Computed values

At the r²SCAN+rVV10 level, YMgCuAs2 (P3m1) shows an incompressibility of 77 GPa. At the DFT (r2SCAN) level, NiTi2N3 (C2/m) shows a largest local moment of 0.87 μB, a μ_0M_s of 0.00 T and an E(lowest non-FM order) − E(FM) of -4 meV per magnetic atom. At the DFT (r2SCAN) level, the (100) surface of ZrO2 (P4/nmm) shows a valence band maximum below the vacuum level of 7.27 eV. At the r²SCAN+rVV10 level, TiSeF8 (P21/c) (no spin) shows an enthalpy of formation of -2.75 eV atom⁻¹. At the DFT (r2SCAN) level, FePd2 (I4/mmm) shows a G-modulus of 42 GPa and a Young's modulus E of 117 GPa. According to r²SCAN+rVV10, CoGa2VTe6 (C2) (remark: the magnetic order is undecided) has a magnetic moment per atom of 0.00 μB per atom. At the r²SCAN+U level, Ni2ScNbO6 (P-1) shows an enthalpy of formation of -2.54 eV atom⁻¹. At the DFT (r2SCAN) level, La3Re3O11 (Pn-3) shows a G-modulus of 82 GPa and a Young's modulus E of 211 GPa. According to DFT (r2SCAN), Ti2Co3CuGa2 (P42/mcm) has an incompressibility of 161 GPa. At the DFT (r²SCAN) level, α-Sr2VO4 (I4/mmm) (start: r²SCAN) shows an Eg (r2SCAN starting point of G0W0) of 0.32 eV. At the r²SCAN+rVV10 level, BBi (R-3m) shows a crystal density of 8.19 g/cm³, a ΔE vs. competing phases of 147 meV/atom, a crystal binding energy relative to isolated atoms of 4.28 eV atom⁻¹ and a DOS at the Fermi level of 0.08 per eV per atom. At the DFT (r2SCAN) level, MgS (F-43m) shows a computed E_gap of 4.14 eV. At the r²SCAN+rVV10 level, FeSi3P5 (P1) shows an enthalpy of formation of -0.22 eV atom⁻¹. According to HSE06 with spin-orbit coupling, TlAgSe (Pnma) has a computed E_gap of 1.00 eV. At the DFT (r2SCAN) level, the (210) surface of VRuAs (F-43m) (remark: may be polar) shows a surface energy σ of 2.01 J/m^2. According to DFT (r2SCAN), NaV2O4 (Cmcm) has a crystal density of 4.51 g/cm³, a ΔE vs. competing phases of 36 meV/atom and a crystal binding energy relative to isolated atoms of 5.64 eV atom⁻¹. At the r²SCAN+rVV10 level, SnTaO4 (Pnna) shows an enthalpy of formation of -2.56 eV atom⁻¹. At the hybrid DFT (HSE06) level, In12P10S3 (Cc) shows a computed E_gap of 1.54 eV. At the DFT (r2SCAN) level, TiZnSn6 (Fm-3m) shows an enthalpy of formation of 0.21 eV atom⁻¹. According to r²SCAN+rVV10, ZrO(NO3)2 (Pc) has an enthalpy of formation of -1.24 eV atom⁻¹. At the DFT (r2SCAN) level, TiCu5 (F-43m) shows a crystal density of 8.10 g/cm³, a ΔE vs. competing phases of 61 meV/atom, a crystal binding energy relative to isolated atoms of 4.04 eV atom⁻¹ and a DOS at the Fermi level of 0.84 per eV per atom. According to DFT (r2SCAN), the (20-25) surface of LaMoN3 (R-3) has a surface energy σ of 0.71 J/m^2. At the r²SCAN+rVV10 level, CoMn2S3 (P-4m2) shows a crystal density of 3.71 g/cm³, a ΔE vs. competing phases of 9 meV/atom and a crystal binding energy relative to isolated atoms of 4.42 eV atom⁻¹. At the r²SCAN+rVV10 level, CoGaSb2 (P21) shows an enthalpy of formation of -0.05 eV atom⁻¹. According to r²SCAN+U, DyV8O12 (C2/c) (remark: 4f moments left out; the magnetic order is undecided) has a largest local moment of 2.05 μB and a μ_0M_s of 0.25 T. At the DFT (r2SCAN) level, TiMoPt2 (Pmmm) shows an atomic volume of 15.1 A^3/atom. At the hybrid DFT (HSE06) level, MgCdGe2P4 (Pc) shows a magnetic moment per atom of 0.00 μB per atom. According to DFT (r2SCAN), HgGeSb2 (I-42d) has an atomic volume of 31.5 A^3/atom. At the DFT (r2SCAN) level, TiSn2 (I4/mmm) shows an enthalpy of formation of 0.02 eV atom⁻¹. At the DFT (r2SCAN) level, NiMnTi2N4 (Pmmn) shows a largest local moment of 3.33 μB, a μ_0M_s of 0.00 T, an absolute value of the spin polarization at EF of 0.00 % and an E(lowest non-FM order) − E(FM) of -154 meV per magnetic atom. According to r²SCAN+U+rVV10, FeSb3O6 (P21/c) has a crystal density of 5.77 g/cm³ and a ΔE vs. competing phases of 9 meV/atom. According to DFT (r2SCAN), Nb3NiSi2 (I4/mcm) has an enthalpy of formation of -0.56 eV atom⁻¹.